DFT results

Calculations on O occupying an interstitial site at an asymmetric Σ = 75 grain boundary (52.2°, boundary planes (3 -4 0) and (2 -11 10)) in CsCl-type RuAl (site ranked 3 of 127 from the most stable by a learned potential, 0.75 solute atoms per nm²) with r2SCAN yield a shortest O–Al interatomic distance of 1.81 Å, a net atomic charge of the O solute from Bader analysis of -1.59 e and a Voronoi cell volume of the O solute of 10.8 Å^3.
Calculations on a full inhibitor layer of acetic acid (bound by AcOH + OH* → C2H3O2* + H2O) on wurtzite CoO(0001) with 5.7 bridging OH per nm² (a model of cobalt's native oxide) (1.40 nm² cell, 5.7 molecules per nm²) with r2SCAN+rVV10 yield an average oxygen–cobalt distance for the bonds that attach the adsorbate to the surface of 1.95 Å, a mean qB of the largest adsorbed fragment of each molecule of -0.71 e and a difference in cell dipole moment, inhibited minus uninhibited surface (positive if its positive end points outward) of 0.22 e Å.
With r2SCAN+rVV10, we obtain for an anatase TiO2 supercell of 8 formula units with 4 Ti replaced by La and 2 O vacancies (lowest arrangement found, stress-free) (remark: this method missed its lab check; the rutile cell is probably only metastable; the rutile cell is partly reconstructed; the anatase cell is probably only metastable; the anatase cell is partly reconstructed; these methods wrongly put other TiO2 phases below rutile) an energy relative to rutile of -226.4 meV per formula unit.
Calculations on the bimolecular step Ti(N(CH3)2)2Cl2(ad) + Al(CH3)2Cl(ad) → Ti(N(CH3)2)2Cl(ad) + Al(CH3)2Cl2(ad) on the Al-terminated γ-TiAl(110) slab with RPBE//rev-vdW-DF2 (remark: this method puts whole depositions too far uphill) yield a surface reaction energy ΔE, each adsorbate in its own cell of -0.20 eV.